Simulation summary

At the transition-state theory on rev-vdW-DF2 with r2SCAN+rVV10's prefactor level, Mg/InAs(110) (single adatom, bare surface) (remark: the same calculation in r2SCAN+rVV10 missed its lab check on barriers; the adatom is metastable, as it's lower once it enters or rearranges the surface) shows a rate per path of hopping in the second easiest direction (25 °C) of 0.00018 s⁻¹, a rate per path of hopping in the second easiest direction (100 °C) of 0.41 s⁻¹, a rate per path of hopping in the second easiest direction (250 °C) of 2700 s⁻¹ and a rate per path of hopping in the second easiest direction (400 °C) of 360000 s⁻¹. According to transition-state theory on RPBE with r2SCAN+rVV10's prefactor, a Nb monomer on Mo(211) (remark: the same calculation in r2SCAN+rVV10 missed its lab check on barriers) has a rate per path of hopping in the second easiest direction (25 °C) of 6.8e-27 s⁻¹, a rate per path of hopping in the second easiest direction (100 °C) of 4e-19 s⁻¹, a rate per path of hopping in the second easiest direction (250 °C) of 2.8e-10 s⁻¹ and a rate per path of hopping in the second easiest direction (400 °C) of 2.3e-05 s⁻¹. According to transition-state theory on HSE06//r2SCAN+rVV10 with r2SCAN+rVV10's prefactor, an individual sodium atom on otherwise adsorbate-free silicon (100) with rows of buckled dimers forming a p(2×2) structure (remark: the same calculation in r2SCAN+rVV10 missed its lab check on barriers; probably depends on the cell's size; may depend on the cell and k-mesh) has a rate per path of hopping in the second easiest direction (25 °C) of 3.5e+07 s⁻¹, a rate per path of hopping in the second easiest direction (100 °C) of 2.9e+08 s⁻¹, a rate per path of hopping in the second easiest direction (250 °C) of 3.2e+09 s⁻¹ and a rate per path of hopping in the second easiest direction (400 °C) of 1.2e+10 s⁻¹. At the transition-state theory on PBEsol with r2SCAN+rVV10's prefactor level, a lone H adatom on bare anatase TiO₂(101) (remark: the same calculation in r2SCAN+rVV10 missed its lab check on barriers) shows a rate per path of hopping in the second easiest direction (25 °C) of 8.2e-05 s⁻¹, a rate per path of hopping in the second easiest direction (100 °C) of 0.23 s⁻¹, a rate per path of hopping in the second easiest direction (250 °C) of 1900 s⁻¹ and a rate per path of hopping in the second easiest direction (400 °C) of 290000 s⁻¹. According to transition-state theory on RPBE with r2SCAN+rVV10's prefactor, a single S adatom on Al(110) (remark: the same calculation in r2SCAN+rVV10 missed its lab check on barriers) has a rate per path of hopping in the second easiest direction (25 °C) of 140000 s⁻¹, a rate per path of hopping in the second easiest direction (100 °C) of 4.1e+06 s⁻¹, a rate per path of hopping in the second easiest direction (250 °C) of 1.9e+08 s⁻¹ and a rate per path of hopping in the second easiest direction (400 °C) of 1.6e+09 s⁻¹. At the transition-state theory on PBEsol level, a single Cl atom on bare low-quartz SiO₂(0001) whose surface is closed by siloxane bridges (remark: the same calculation in r2SCAN+rVV10 missed its lab check on barriers; the prefactor is assumed, and may be tenfold off; only a scale, as the barrier is under 3 kT) shows a rate per path of hopping in the second easiest direction (250 °C) of 7.8e+11 s⁻¹ and a rate per path of hopping in the second easiest direction (400 °C) of 1.8e+12 s⁻¹. At the transition-state theory on r2SCAN+rVV10 level, an Al monomer on Ag(110) (remark: this method missed its lab check on barriers) shows a rate per path of hopping in the second easiest direction (25 °C) of 0.00029 s⁻¹, a rate per path of hopping in the second easiest direction (100 °C) of 0.51 s⁻¹, a rate per path of hopping in the second easiest direction (250 °C) of 2600 s⁻¹ and a rate per path of hopping in the second easiest direction (400 °C) of 290000 s⁻¹. At the transition-state theory on r2SCAN+rVV10 level, a Fe monomer on Cu(110) (remark: this method missed its lab check on barriers; the adatom is metastable, as it's lower once it enters or rearranges the surface) shows a rate per path of hopping in the second easiest direction (25 °C) of 1.2e-13 s⁻¹, a rate per path of hopping in the second easiest direction (100 °C) of 1.7e-08 s⁻¹, a rate per path of hopping in the second easiest direction (250 °C) of 0.013 s⁻¹ and a rate per path of hopping in the second easiest direction (400 °C) of 24 s⁻¹. According to transition-state theory on RPBE with PBEsol's prefactor, a single F adatom on W(211) (remark: the same calculation in r2SCAN+rVV10 missed its lab check on barriers) has a rate per path of hopping in the second easiest direction (25 °C) of 9e-13 s⁻¹, a rate per path of hopping in the second easiest direction (100 °C) of 9.4e-08 s⁻¹, a rate per path of hopping in the second easiest direction (250 °C) of 0.050 s⁻¹ and a rate per path of hopping in the second easiest direction (400 °C) of 75 s⁻¹.